rev-vdW-DF2 run on RuCp2 adsorbed on θ-TaN(0001), with a full layer of NH in the places of the next N, coverage 1.12 per nm², intact (remark: not checked against measurements; an idealized termination) finished: adsorption energy (negative if bound) = -0.51 eV
r2SCAN on r2SCAN+rVV10 geometries run on a-Al2O3 (7.2 OH/nm²), N atom (in C6H19AlN3; bonded to H, 2 C and Al; donating an H bond to O) of reacted Al(NMe2)3 (turned into C6H19AlN3 (with H from the slab, on Al and O)), coverage 0.90 per nm² (remark: one small patch, and a learned potential made the glass; the surface is metastable, as it has a lower form; other products may be lower) finished: Bader charge of N (ground state) = -1.36 e, Bader charge of N (with the core hole, counting its charge) = -1.27 e, adsorbate's gain of Bader electrons with the core hole (which overstates the charge transfer) = 0.12
harmonic transition-state theory on r2SCAN+rVV10//rev-vdW-DF2 run on reaction Co(tmeda)* → Co* + tmeda* on Si-terminated CoSi2(111), tmeda: tetramethylethylenediamine (remark: the same calculation in rev-vdW-DF2 missed its lab check on barriers) finished: log10 of the forward rate constant in s⁻¹ (200 °C) = 8.1, log10 of the forward rate constant in s⁻¹ (300 °C) = 9.0, log10 of the forward rate constant in s⁻¹ (400 °C) = 9.6, log10 of the backward rate constant in s⁻¹ (300 °C, per site at unit coverages) = 8.6
transition-state theory on optB88-vdW//r2SCAN+rVV10 run on Cu2O(100) with 5.6 bridging OH/nm² (model of native copper oxide), bis(ethylcyclopentadienyl)ruthenium adsorbed on a full inhibitor layer of ethanol (bound by EtOH + OH* → C2H5O* + H2O; 5.6 per nm²), 1.43 nm² cell (remark: not checked against measurements; with estimated vibrations) finished: log10 of the rate constant of molecular desorption in s⁻¹ (150 °C) = 10.3, log10 of the rate constant of molecular desorption in s⁻¹ (250 °C) = 11.8, log10 of the rate constant of molecular desorption in s⁻¹ (350 °C) = 12.9
transition-state theory on ωB97M-V//r2SCAN+rVV10 run on hydroxylated β-Ga2O3(010), with 5.8 terminal OH and 5.8 bridging OH per nm², reaction O-GaMe2* + O → O-GaMe(CH2)* + OH (hydrogen abstraction by a radical; following O-H* + GaMe3 → O-GaMe2* + CH4; the grafted Ga is bonded to one O and one OH of the surface), 1.37 nm² cell (remark: not checked against measurements; a spin crossing wasn't calculated) finished: log10 of the rate of crossing the barrier in s⁻¹ (from the gas at 1 Torr, per free site, 100 °C) = 3.1, log10 of the rate of crossing the barrier in s⁻¹ (from the gas at 1 Torr, per free site, 200 °C) = 3.2, log10 of the rate of crossing the barrier in s⁻¹ (from the gas at 1 Torr, per free site, 300 °C) = 3.3, log10 of the rate of crossing the barrier in s⁻¹ (from the gas at 1 Torr, per free site, 400 °C) = 3.4, log10 of the rate constant of crossing the barrier in s⁻¹ (from the adsorbed state, 100 °C) = 8.5, log10 of the rate constant of crossing the barrier in s⁻¹ (from the adsorbed state, 200 °C) = 9.3
r2SCAN+rVV10 run on gaseous hexacarbonylchromium (Cr(CO)6), Cr atom (bonded to 6 C), isolated molecule finished: bond length Cr-C = 1.89 Å
rev-vdW-DF2 run on pristine (0001) facet of Ru, ordered monolayer of the sulfonic acid C18H38O3S (R-SO3H → RSO3* + ½ H2, R = octadecyl) (remark: not checked against measurements; a small difference, which magnifies errors) finished: reaction energy per added molecule (on going from 3.17 to 3.97 per nm², negative if favourable) = -3.7 eV, reaction energy per added molecule (on going from 3.97 to 4.54 per nm², negative if favourable) = -3.3 eV
DD-PBE0 on HSE06 geometries run on wurtzite GaN in P63mc, interstitial F next to interstitial H, charge +1, spin 1/2, about C1 symmetry, nucleus: Ga with 4 N at 1.89 to 1.94 Å, 1.89 Å from the atom with the most spin (remark: a lower, rearranged state exists) finished: quadrupole coupling eQVzz/h of ⁶⁹Ga = 28.2 MHz, net spin on the atom (in its Voronoi cell) = -0.006 electrons
RPBE + harmonic transition-state theory on rescaled r2SCAN geometries and vibrations run on B2Ti in P6/mmm, hydrogen hopping between interstitial positions, no tunneling, in the fastest direction, within the (001) plane, under 1 bar of H2, as if the solution stayed dilute and no compound formed (remark: not checked against measurements) finished: log10 of the permeability in atoms/(m s) (100 °C) = -10.5, log10 of the permeability in atoms/(m s) (400 °C) = 2.5, log10 of the permeability in atoms/(m s) (800 °C) = 8.5
optB88-vdW on rev-vdW-DF2 geometries run on pristine (110) facet of Ta, ordered monolayer of the phosphonic acid C10H6F17O3P (R-PO(OH)2 → RPO3H* + ½ H2, R = 1H,1H,2H,2H-perfluorodecyl), 3.26 molecules per nm², 1 per cell (remark: not checked against measurements) finished: reaction energy per molecule (from the uncoated surface and the gas, negative if favourable) = -4.06 eV
HSE06 run on isolated gold adatom on an unsupported 2H-WSe2 monolayer finished: most stable charge with Fermi level in mid gap = 0.00 e, highest stable charge = 1 e, lowest stable charge = -1 e
r2SCAN+rVV10//rev-vdW-DF2 run on reaction TaCp(CO)* → Ta(CO)* + (Cp)* on Si-terminated TaSi2(10-12) (remark: this method puts whole depositions too far uphill; the surface itself rearranges) finished: reaction energy (each species adsorbed separately) = 1.47 eV
r2SCAN+rVV10 run on a-WO3 surface (4.1 OH nm⁻²) representing the native oxide of tungsten, inhibitor layer of (dimethylamino)trimethylsilane (bound by SiMe3(NMe2) + H* → SiC3H9* + C2H7N), 1.46 nm² cell, 0.7 molecules per nm² (remark: one patch of a glass that a learned potential made; sensitive to the site) finished: fraction of the surface covered by the molecules' van der Waals spheres = 0.22, diameter of the widest opening = 8.3 Å, mean height of the molecules' top atoms above the surface = 3.4 Å
ωB97M-V//ωB97X-D3(BJ) run on the gas-phase ligand exchange Rh(CH2CHCH2)3 + SiH2Cl2 → Rh(CH2CHCH2)2Cl + SiH2ClCH2CHCH2 finished: Eckart tunneling factor at the highest transition state (100 °C) = 1, Eckart tunneling factor at the highest transition state (200 °C) = 1, Eckart tunneling factor at the highest transition state (300 °C) = 1, Eckart tunneling factor at the highest transition state (400 °C) = 1
r2SCAN run on InP, silicon at the indium position adjacent to a vacant indium site, charge -2, Cs symmetry, local vibrational mode: the 4th highest of 6 found about its light atoms, mostly of atoms other than the defect's Si, in a phonon gap (remark: its lab check passed, but had no case like this; further local modes may be missing) finished: harmonic wavenumber = 238 cm-1, harmonic wavenumber (³⁰Si in place of ²⁸Si at the defect's Si) = 237 cm-1
ωB97M-V//ωB97X-D3(BJ) run on dissociative electron capture by gaseous TeCl(SH) to give Te(SH)⁻ and atomic chlorine (remark: not checked against measurements) finished: thermochemical threshold energy at 0 K = 0.57 eV
PBEsol run on Σ65 (810)[001] symmetric tilt grain boundary in diamond-cubic Si (remark: from thin grains and few k-points, so it can be tenths of an eV off) finished: highest occupied level relative to the bulk valence band maximum = -0.03 eV, lowest empty level relative to the bulk conduction band minimum = 0.04 eV
CCSD(T)//PBE0-D3(BJ) run on gas-phase reaction Si3H8 → SiH3SiSiH3 + H2 (remark: not checked against measurements) finished: reaction enthalpy at 298 K = 226.9 kJ/mol
rev-vdW-DF2 run on NiCl2* + H* → NiCl* + HCl* step on the (110) surface of NiAl with mixed Al/Ni termination finished: Ni-Cl distance in the transition state (breaking bond) = 3.39 Å, Cl-H distance in the transition state (forming bond) = 1.32 Å, magnitude of the transition state's imaginary frequency (rigid slab) = 29 cm-1, net Bader charge on the adsorbate in the transition state = -0.93 e, zero-point correction to the forward barrier = 0.00 eV
HSE06 run on Zr-doped m-HfO2 (P21/c, 75% of cation sites) with layer-by-layer dopant filling of adjacent cation planes normal to the polar phase's c axis, stress-free, Zr24Hf8O64 cell finished: calculated band gap (counting any defect levels) = 5.4 eV
HSE06 ΔSCF on r2SCAN geometries run on amorphous InGaZnO4, O atom (neighbours Ga at 1.85 Å (which has 5 O), In at 2.08 Å (4 O), In at 2.10 Å (6 O); 3.79 Å from the defect) at an O vacancy (charge 0; the missing O was bonded to 3 In and 1 Ga; nearest metals In at 1.9 Å, In at 2.0 Å, In at 2.5 Å, Ga at 2.5 Å and Ga at 2.9 Å) (remark: not checked against measurements; a learned potential made the glass) finished: core-level O 1s binding-energy shift (relative to its element's mean in the defect-free film) = -0.26 eV
PBEsol ΔSCF on r2SCAN geometries run on monoclinic O2Zr, fluorine at the oxygen position adjacent to fluorine at an interstitial site, charge 0, on the O site with 3 Zr at 2.05 to 2.16 Å, atom: Zr with 6 O at 2.05 to 2.33 Å and 2 F at 2.31 to 2.44 Å, 2.3 Å from the defect (remark: such values missed their lab check, which had only other elements) finished: core-level Zr 3d binding-energy shift (relative to the perfect crystal) = 0.49 eV
HSE06 (partly with r2SCAN force constants) + T-matrix and Boltzmann transport run on cubic BAs in F-43m, Si on B's site, charge +1, no free-carrier scattering (remark: the same calculation in r2SCAN missed its lab check on dopants that give free carriers) finished: lattice thermal conductivity at 300 K (1e17 defects/cm³) = 1610 W/(m K), lattice thermal conductivity at 300 K (1e18 defects/cm³) = 1470 W/(m K), lattice thermal conductivity at 300 K (1e19 defects/cm³) = 891 W/(m K), lattice thermal conductivity at 300 K (1e20 defects/cm³) = 311 W/(m K), lattice thermal conductivity at 300 K (1e21 defects/cm³) = 110 W/(m K)
r2SCAN run on B2 IrAl in Pm-3m (remark: not checked against measurements) finished: Fermi surface area summed over both spins = 12.7 Å⁻², mean Fermi velocity = 9.31 ×10⁵ m/s, density of states at the Fermi level = 0.181 states/(eV atom)
HSE06 ΔSCF on r2SCAN+rVV10 geometries run on α-cristobalite SiO2(101) surface with 4.9 single silanol groups per nm², Al atom (in C2H7AlN; bonded to N and C, and to 2 O of the surface) of the adsorbed product of the step O-AlEt2* + NH3 → O-AlEt(NH2)* + C2H6 (earlier: AlEt3 monomer binds at O-H and loses Et as C2H6), coverage 0.61 per nm² (remark: not checked against measurements; the product may have lower forms) finished: core-level Al 2p3/2 binding-energy shift (relative to Al bonded to 3 C in gaseous AlEt3) = 0.43 eV
r2SCAN+rVV10 run on bare Cu(111), tricarbonyl(trimethylenemethane)ruthenium adsorbed on a full inhibitor layer of acetylacetone (enol) (bound by Hacac → C5H7O2* + ½ H2; 2.7 per nm²), less one molecule per cell,, 1.48 nm² cell (remark: the inhibitors move aside, over an unknown barrier) finished: shortest distance from the molecule's C to the surface's Cu = 2.05 Å, height of the precursor's Ru above the undisturbed layer's top heavy atom = -1.1 Å, net Bader charge of the adsorbed molecule = -0.86 e
rev-vdW-DF2 run on reaction RuF* → Ru* + F* on Ru/Si-terminated CsCl-type RuSi(110) finished: Ru-F distance in the transition state (breaking bond) = 2.03 Å, magnitude of the transition state's imaginary frequency (rigid slab) = 118 cm-1, net Bader charge on the adsorbate in the transition state = -0.95 e, zero-point correction to the forward barrier = -0.01 eV
CCSD(T)//ωB97X-D3(BJ) run on gas-phase dissociation GaH2Ph → GaHPh + H (remark: not checked against measurements) finished: bond dissociation energy at 0 K = 3.49 eV
HSE06 on r2SCAN geometries run on a-In–Ga–Zn–O with cation ratio In:Ga:Zn = 1:1:4, Zn atom (bonded to 4 O; 3.66 Å from the defect) at an O vacancy (charge 0; the missing O was bonded to 4 Zn; nearest metals Zn at 1.5 Å, Zn at 1.8 Å, Zn at 1.9 Å, Zn at 3.2 Å and Zn at 3.3 Å) (remark: such values missed their lab check; a learned potential made the glass) finished: quadrupole coupling C_Q of ⁶⁷Zn = 10.7 MHz
optB88-vdW//rev-vdW-DF2 run on NbSi2 in P6422, (10-11) surface plane, outer planes as cut: NbSi/Si/Si2/Si at depths of 0.0/0.5/1.2/1.8 Å (remark: not checked against measurements) finished: work function = 4.2 eV [expt.: NbSi2 (P6222): work function 4.2 eV]
r2SCAN (VASP) run on AlP in F-43m, In_Al at the ISF on the (111) plane, charge 0 (remark: not checked against measurements; no larger than its uncertainty) finished: change in the fault energy per 1% of sites (of the Al sites, estimated for a dilute random solution) = 0.0 mJ/m²
rev-vdW-DF2 run on NH3* → NH2* + H* on Cp-precovered Mo(110) (2.3 Cp/nm²), 1.75 nm² cell (remark: not checked against measurements) finished: reaction energy (each species adsorbed separately) = -0.96 eV